| Crystal | Symmetry | System | Functional | Remark | Result | measured |
|---|---|---|---|---|---|---|
| MgHg2Se3 | No. 44 | (100)-oriented surface, 8.6 Å thick | LDA | - | VBM depth below vacuum 5.74 eV | - |
| Ru2CoAl3 | No. 123 | (101)-oriented surface, 8.4 Å thick | PBEsol | - | workfunction 4.16 eV | - |
| TaBi6O12 | No. 148 | neutral bismuth self-interstitial (Bi_i), vs. pure elements, 38 atoms/cell | vdW-DF3-opt2 | doubtful: it includes the strain energy of another functional's geometry | defect formation energy 1.27 eV | - |
| MgNi2H3 | No. 64 | (110)-oriented surface, 9.9 Å thick | r2SCAN | - | density of states within about 0.2 eV of the Fermi energy 0.248 states/eV per atom | - |
| Sr2As5P | No. 8 | - | r2SCAN | - | theoretical density 4.821 g/cm^3; mean nearest-neighbour (NN) spacing 2.563 Å; cell length a 9.600 Å; lattice parameter b 7.665 Å; c 5.906 Å; interaxial angle β in the conventional cell 113.0 degrees | - |
| La2C2N4O | C2/c | Br substituting for O, 1 in 6 | r2SCAN | - | calculated largest gap near E_F 2.291 eV; calculated highest occupied to lowest unoccupied eigenvalue gap 0.800 eV | - |
| Ca4Al6O13 | No. 217 | rhodium replacing aluminum (Rh_Al), 1 out of 12 | PBEsol | - | net magnetic moment of the simulation cell (spin only) 2 μ_B; maximum site-projected spin moment 1.060 μ_B | - |
| wakefieldite (YVO4) | - | - | PBEsol+SOC | - | calculated largest gap near E_F 2.906 eV; calculated highest occupied to lowest unoccupied eigenvalue gap 2.906 eV | band gap 3.8 eV |
| YRh5SnP2 | No. 123 | neutral phosphorus vacancy defect (Vac_P), supercell size: 36 atoms | HSE06 | - | density of states within about 0.4 eV of the Fermi energy 0.377 states/eV per atom | - |
| USb2O6 | No. 12 | isolated sheet, 2-layer stack | rVV10 | doubtful | electron band mass 5.15 m0 | - |
| HZn2BO4 | P21 | Cu substituting for Zn (site 2 of 2), 1 in 8 | LDA | - | net magnetic moment of the simulation cell (spin only) 1 μ_B; maximum site-projected spin moment 0.580 μ_B | - |
| MgTe | No. 136 | neutral tellurium vacancy defect (Vac_Te), supercell of 32 atoms, under magnesium-rich conditions | PBEsol | - | defect formation energy 1.79 eV | - |
| ZrWMoS6 | No. 8 | isolated sheet, 1L | HSE06+D3 | - | VBM depth below vacuum 6.59 eV | - |
| AgIn5 | - | (110)-oriented slab, ca. 9 Å thick, outermost indium exchanged for cadmium | PBEsol | - | mean nearest-neighbour (NN) spacing 2.994 Å; separation of the outermost nuclei along the surface normal 6.682 Å; nearest-neighbour distance from a substitution site to the rest of the slab 2.919 Å | - |
| Sc4RhGa3 | P4/mmm | (110) surface, 11.6 Å film | r2SCAN | - | calculated electronic band gap 0.00 eV | - |
| CaNiN | No. 131 | carbon replacing nitrogen (C_N), 1 out of 8 | r2SCAN | - | cell length a 3.531 Å; c 7.082 Å; doped-site bond distance d_avg, averaged over the 2 nearest neighbours 1.749 Å; ΔV_atom/V_atom 0.998 % | - |